Computed values

1. Sr2SbI (R-3m): r2SCAN+rVV10 shifted to the HSE06 gap ordinary index no at 589 nm (E ⊥ c) 3.05, refractive index nc at 589 nm 2.79